Calculated properties

1. orthorhombic BeSiN2 (Pna21), Cr substituting for Si, 1 in 8: r2SCAN+rVV10 net spin moment of the cell 2 μB, largest spin moment on one atom 1.680 μB
2. Zn5Pt6Zr(010) slab (#65), 12.0 Å film: PBEsol density of states within about 0.2 eV of the Fermi level 0.489 states/eV per atom
3. orthorhombic NiSe2: MACE-MPA-0 (machine-learned potential) formation energy -0.25 eV/atom [measured: NiSe2 (Pa-3): formation enthalpy = -115.5 kJ/mol (298.15 K, direct reaction calorimetry)]
4. Mo3TeSSe4 (#8): TPSS hole mass (harmonic mean over directions) 1.030 m_e
5. BeZnTe2, (010) film, about 8 Å thick ({11-20} on the underlying hexagonal axes), with S for the outermost Te: mBEEF electron affinity 3.15 eV
6. SrLaPt2P2 (P-3m1): HSE06 density of states within about 0.2 eV of the Fermi level 0.171 states/eV per atom
7. Pd6CaAs4 (#187), point defect P_{As} (9-fold site), 1 in 12: vdW-DF3-opt2 substitution energy -0.29 eV
8. AgRbF2 (#166), point defect V_{Rb}×, 28-atom cell: HISS calculated widest gap near the Fermi level 3.965 eV, calculated gap between filled and empty levels 0.362 eV, net spin moment of the cell 1 μB, largest spin moment on one atom 0.131 μB
9. In2CoO4 (#227), point defect V_{In}×, 28-atom cell: HSE06 calculated widest gap near the Fermi level 1.289 eV, calculated gap between filled and empty levels 0.293 eV, net spin moment of the cell 15 μB, largest spin moment on one atom 3.003 μB
10. CoMnB2 (#26), point defect V_{B}× (site 1 of 2), 32-atom cell, from the pure elements: PBEsol formation energy 1.68 eV
11. Mn3CrHf2 (#166): TM (remark: doubtful) density of states within about 0.4 eV of the Fermi level 0.842 states/eV per atom, spin polarisation near the Fermi level 23.44 %, largest spin moment on one atom 1.281 μB
12. CsBiN (C2/m), As substituting for N, 1 in 8: optPBE-vdW (remark: doubtful: it includes the strain energy of another functional's geometry) substitution energy 1.26 eV
13. AgNaF2(100) slab (#166), 13.6 Å film: HSE06 electron affinity 3.30 eV
14. AuAgRb2H6 (#139), point defect V_{Ag}×, 40-atom cell: r²SCAN mean outward shift of the defect site's first shell of neighbours 0.862 Å, largest shift of a host atom 0.862 Å
15. MoZr2Si6 (#21): rMS-RPBEl density of states within about 0.4 eV of the Fermi level 0.279 states/eV per atom
16. Ba4SiGe(11-20) slab (#166), 13.9 Å film: vdW-DF3-opt1 (remark: doubtful: it includes the strain energy of another functional's geometry) surface energy 0.54 J/m2
17. BiAlLa6 (#123), point defect Ga_{Al}, 1 in 4: optPBE-vdW density of states within about 0.4 eV of the Fermi level 1.297 states/eV per atom
18. CuCsBr3 (#139), point defect V_{Br}× (site 1 of 2), 30-atom cell: r²SCAN mean outward shift of the defect site's first shell of neighbours 0.232 Å, largest shift of a host atom 0.319 Å
19. CoRu2(0001) slab (#164), 18.9 Å film: PBEsol magnetic moment 0.34 μB/atom
20. Co3Mn(11-20) slab (#187), 6.1 Å film: PBEsol (remark: doubtful: the cells may differ in a second way, such as a distortion that only some of them made, so their differences needn't come from the stated change) work function 4.26 eV
21. FeZr3(110) slab (#123), 4.5 Å film: EAM (force field) surface energy 1.82 J/m2
22. MgSrBaS2Br2 (#63): r²SCAN formation energy -2.24 eV/atom
23. Ni4AuGa3 (P4/mmm): MS-PBEl density of states within about 0.4 eV of the Fermi level 0.492 states/eV per atom
24. MgCs2Cl4(100) slab (#139), 12.6 Å film: N12-SX ionization potential 6.45 eV
25. HgCdBeTe3 (#8), point defect V_{Be}×, 36-atom cell, from the pure elements: r2SCAN+SOC (remark: doubtful: it includes the strain energy of another functional's geometry) formation energy 1.65 eV
26. SnGeSe4 (C2/c): r2SCAN+D3(BJ) volume 24.6 Å³/atom
27. Ni11YSi (#12), point defect V_{Ni}× (next to 8 Ni and 2 Si), 26-atom cell, from the pure elements: HSE06 (remark: doubtful: it includes the strain energy of another functional's geometry) formation energy 1.23 eV
28. PbN2S2 (P212121), neutral Pb vacancy, 40-atom cell, from the pure elements: HSE06 (remark: doubtful: it includes the strain energy of another functional's geometry) formation energy 3.12 eV
29. Ag7In3 (C2/m), (100) surface, 7.3 Å film: PBEsol density of states within about 0.2 eV of the Fermi level 0.472 states/eV per atom
30. AuNaC2(110) slab (#123), 5.3 Å film: r²SCAN surface energy 0.21 J/m2
31. Sn2Ge7C3 (#8): HSE06 density of states within about 0.4 eV of the Fermi level 0.030 states/eV per atom
32. Sc5Co4Cu (P4/mmm), (110) surface, 4.3 Å film: HSE06 (remark: doubtful: it includes the strain energy of another functional's geometry) surface energy 1.77 J/m2